Computed values

crystal  case  functional  remark  isotropic ⁷³Ge hyperfine constant [MHz]  ⁷³Ge axial hyperfine parameter b (defined by A∥ = a + 2b) [MHz]
Ge  Pt<sub>Ge</sub>, at the measured lattice, charge +1, spin 1/2, about C3v symmetry, nucleus: Ge with 4 Ge at 2.45 Å, 7.97 Å from the atom with the most spin, mean of 3 alike  HSE  sensitive to the k-mesh; rough, as it's sensitive to the k-mesh; the isotropic part lacks core polarization  -7.51  -0.56